amorphous InGaZnO4 with 6.9 OH per nm², surface O atom (bonded to Ga, and to In of the adsorbate; accepting an H bond from O; 0.5 Å below the adsorbate-free surface's top heavy atom) beside the adsorbed product of the step O-In(NMe2)2* + H2O → O-In(NMe2)(OH)* + HNMe2 (earlier: In(NMe2)3 monomer binds at O-H and loses NMe2 as HNMe2), coverage 0.86 per nm²
functional: r²SCAN on r²SCAN+rVV10 geometries
remark: one small patch, and a learned potential made the glass; the surface is metastable, as it has a lower form; the product may have lower forms
Bader atomic charge q(O) in the electronic ground state: -1.22 e
Q_Bader of O (final state, incl. core-hole charge): -0.74 e

elementary step cyclo[C(CH)CHCHCHCH]* + O* -> cyclo[C(C)CHCHCHCH]* + OH* on the Rh(111) surface
functional: RPBE//rev-vdW-DF2
barrier height from the separately adsorbed reactants: 1.42 eV

monoclinic Al7InN8 (No. 8), interstitial W (W_i), chemically ordered alloy, elemental reservoirs (Δμ_i = 0 for all species)
functional: HSE
remark: a lower state may be missing; a hybrid suits this metal reservoir poorly; not checked against measurements
defect formation energy E^f for a mid-gap Fermi level: 8.19 eV
thermodynamically stable charge state at E_F = E_VBM + E_g/2: 2 e
defect formation energy of the +5 charge state for E_F at the valence band edge: 0.30 eV
defect formation energy of the +4 charge state for E_F at the valence band edge: 0.36 eV
defect formation energy of the +3 charge state for E_F at the valence band edge: 1.56 eV
defect formation energy of the +2 charge state for E_F at the valence band edge: 3.64 eV

cubic Zn3V (No. 221)
functional: rev-vdW-DF2
top of the phonon spectrum, neglecting LO/TO splitting: 277 1/cm
ZPE: 0.032 eV/atom
lattice vibrational entropy at T = 298 K per mol of formula units: 126.0 J/(mol K)

adsorbed CH3CH2C(C)O on Ru(10-15)
functional: rev-vdW-DF2
d(C_ads–Ru_surf), shortest: 1.99 Å
d(O_ads–Ru_surf), shortest: 2.14 Å
longest C–C bond in the adsorbed species: 1.52 Å
C–O bond distance in the adsorbate: 1.35 Å

rhombohedral InMg3 (No. 166)
functional: r²SCAN
hexagonal lattice constant a: 6.308 Å
c_hex: 30.918 Å

thermal ALD of Mo3Si on Si-terminated Mo3Si(110) from MoF6, then Si2H6, doses: 10 Pa for 2 s then 100 Pa for 10 s, with 5 s purges
functional: a mean-field microkinetic model on rev-vdW-DF2 (worse than guessing on published processes)
remark: this model missed its lab check; some by-products' volatility is assumed; saturation is unsure, as dense layers rebuild the surface; self-limited growth, off the film's composition
net growth per cycle (GPC) of Mo at 100 °C: 0.33 atoms/nm²
net growth per cycle (GPC) of Si at 100 °C: 0.66 atoms/nm²

gaseous GaMeI, name: iodo(methyl)gallium
functional: PBE0-D3(BJ)//ωB97X-D3(BJ)
remark: not checked against measurements
first vertical ionization energy: 7.69 eV
IE_ad: 6.72 eV
AEA: 1.99 eV

cubic NiSi2 (nickel disilicide) (No. 225), randomly placed Ni atoms on Si sites, 9% of Si sites, equivalent to 5.8 per 100 total lattice sites
functional: GGA-PBEsol
mass density: 5.20 g/cm3
volume change relative to the perfect crystal with the same number of lattice sites (uncertainty at least 0.5 percentage points): -2.1 %

yttrium-doped wurtzite AlN (33.3% of cation sites), (0001) film, ε_xx = ε_yy = -1%, single SQS cell (Al32Y16N48)
functional: LDA
remark: not checked against measurements
κ_⊥ (static, perpendicular to c, fixed strain): 10.67
ε_33^S (static): 13.57

otherwise H-covered Si(001)-(2×1) with SB steps (rebonded), reaction SiH3* + H* → SiH2* + H2(g) (elimination from an adsorbed fragment; the group's H leaves with the other site's H) at two neighbouring rebonded atoms at a step's foot (Si-SiH3 and Si-H), lateral cell area of 4.73 nm²
functional: RPBE//r²SCAN+rVV10
remark: not checked against measurements
reaction energy with products at infinite separation: 1.02 eV
reaction energy with products still adsorbed: 1.06 eV
desorption energy of the gaseous product: -0.04 eV

cubic CoSi2 (cobalt disilicide) (No. 225), fluorite, under uniaxial compressive stress in the [100] direction
functional: r²SCAN
remark: past the first instability in r2SCAN
lateral strain ε_lat parallel to [010] at 14% axial shortening: 5.4 %
lateral strain ε_lat parallel to [010] at 16% axial shortening: 6.3 %
lateral strain ε_lat parallel to [010] at 18% axial shortening: 7.1 %
lateral strain ε_lat parallel to [010] at 20% axial shortening: 8.0 %
lateral strain ε_lat parallel to [010] at 22% axial shortening: 8.9 %
lateral strain ε_lat parallel to [010] at 24% axial shortening: 10.0 %

ceria (ceric oxide) (No. 225), Ti replacing Ce (Ti_Ce)
functional: DD-RSH-CAM
remark: this method missed its lab check
highest stable charge state: 4 e
lowest stable charge state: 0.00 e

the gas-phase dissociative ionization e⁻ + C2F3Cl → C2F3⁺ + Cl + 2 e⁻, parent molecule: chlorotrifluoroethylene
functional: PBE0-D3(BJ)//ωB97X-D3(BJ)
remark: a ground state's spin is unsure
thermochemical threshold E_th(0 K): 13.97 eV

missing oxygen atom in amorphous In-Ga-Zn oxide with In, Ga and Zn in the atomic ratio 5:1:3, N = 168 atoms, sample 5, E_F − E_CBM = 0, with respect to ½O2
functional: HSE06 (relaxed in HSE06)
remark: a learned potential made the glass; not checked against measurements
formation energy at the most stable site in charge state +2: 1.57 eV

gaseous CH3CHCO, 10 Pa diluted in 100 Pa N2
functional: unimolecular rate theory on r²SCAN-D4//PBE0-D3(BJ)
remark: the same calculation in ωB97M-V missed its lab check on main-group rates; faster routes may be missing; the fastest channel needs a change of spin, so may be far slower
log10 of an upper bound on the total one-step unimolecular decomposition rate in s⁻¹ at 100 °C: -26.1
log10 of an upper bound on the total one-step unimolecular decomposition rate in s⁻¹ at 200 °C: -17.1
log10 of an upper bound on the total one-step unimolecular decomposition rate in s⁻¹ at 300 °C: -11.4
log10 of an upper bound on the total one-step unimolecular decomposition rate in s⁻¹ at 400 °C: -7.5
temperature at which the upper bound on the total single-step unimolecular decomposition rate constant reaches 0.01 s⁻¹: 630 °C

monoclinic WO3 (tungstia) (No. 14), Nb replacing W (Nb_W)
functional: DD-RSH-CAM
remark: less sure for a partly filled d or f shell; this method missed its lab check
(3+/2+) thermodynamic transition level above the valence band edge: 1.18 eV
(3+/2+) thermodynamic transition level below the conduction band edge: 2.71 eV

Co(CH3NC(CH3)NCH2) adsorbed on Co/Si-terminated CoSi(100) precovered with 6.8 SiCl per nm², lateral cell area: 1.17 nm²
functional: rev-vdW-DF2
remark: the layer has a lower arrangement that the search missed
Co–N bond distance in the adsorbate: 1.89 Å

the reaction SiF3CH3* → CH3* + SiF3* on Ni/Si-terminated NiSi(111)
functional: optB88-vdW//rev-vdW-DF2
remark: not checked against measurements
reaction energy with each species adsorbed separately: -0.94 eV

Si2H6 adsorbed on Mo(110), with half a layer of O in threefold hollows (2×1), coverage 0.89 per nm², intact
functional: RPBE
remark: partly dissociated, with a bond stretched by over 18%
length of the shortest adsorbate-to-surface Si-Mo bond: 2.59 Å

asymmetric (-7 7 -2)/(-5 5 -6) grain boundary with 33° misorientation in θ-CuAl2
functional: LAK + Landauer transport
remark: the same calculation in r2SCAN missed its lab check on pure metals' clean boundaries; may depend on the cell's size
RA product: 1.47 fΩ m²
average electron reflection coefficient, incident from the (-7 7 -2) grain: 57.0 %
average electron reflection coefficient, incident from the (-5 5 -6) grain: 58.6 %
area-normalized Landauer conductance: 0.3943 ×10¹⁵ S/m²

free-standing (100) film of 2 cation layers cut from body-centred tetragonal (P42/mnm) ZnO, bare slab, Miller indices for a 5.5 × 5.5 × 3.3 Å cell
functional: r²SCAN+rVV10
remark: not checked against measurements
mean bond length of surface oxygen with 3 cation neighbours: 1.87 Å
mean Bader charge of 3-coordinate oxygen at the surface: -1.25 e
mean bond length of surface oxygen with 4 cation neighbours: 1.97 Å
mean Bader charge of 4-coordinate oxygen at the surface: -1.26 e

chlorinated α-Al2O3(0001), with 5.1 terminal Cl and 5.1 bridging OH per nm², band of the bend of OH bonded to three Al (the lower in wavenumber of 2 such; 7 modes per cell), A_cell = 1.4 nm²
functional: r²SCAN+rVV10
remark: such values missed their lab check in r2SCAN+rVV10; less sure, as it couples to atoms that were held
lowest harmonic frequency in the band: 687 1/cm
highest harmonic frequency in the band: 725 1/cm

a-InGaZnO (In:Ga:Zn = 1:1:2), O atom (bonded to 2 In and 2 Zn; 3.46 Å from the defect) at interstitial H (charge +1; as a hydroxyl; nearest metals Zn at 2.2 Å, Zn at 2.5 Å, Zn at 2.5 Å, In at 2.7 Å and Zn at 3.1 Å)
functional: r²SCAN
remark: not checked against measurements; a learned potential made the glass; without the cell's charged background, about 0.2 eV higher per unit of positive charge; with the core hole its sign may differ
initial-state O 1s core-level binding energy shift relative to the O average in the defect-free film: 0.30 eV
O 1s binding energy shift in the initial-state approximation, relative to the same atom without the defect: 0.01 eV